First-principles data

| compound | case | functional | remark | initial-state O 1s core-level shift (CLS) from the mean O binding energy in the defect-free film [eV] | initial-state O 1s core-level binding energy shift relative to the same atom in the defect-free structure [eV] |
|---|---|---|---|---|---|
| low-density a-InGaZnO4 model with ρ = 4.75 g·cm⁻³ | O atom (bonded to 1 In, 1 Ga and 1 Zn; to 2 In, 1 Ga and 1 Zn without the defect; 3.94 Å from the defect) at an O vacancy (charge +2; the missing O was bonded to 3 In and 1 Ga; nearest metals In at 2.0 Å, In at 2.2 Å, Ga at 2.4 Å, In at 2.8 Å and Zn at 3.6 Å) | r2SCAN meta-GGA | not checked against measurements; a learned potential made the glass; includes a lasting rearrangement of the glass; without the cell's charged background, about 0.2 eV higher per unit of positive charge; with the core hole its sign may differ | -0.22 | -0.04 |